Computed values

SiGe (Imm2), (010) surface plane, 17.8 Å layer with hydrogen surface passivation
functional: PBE
EA: 3.61 eV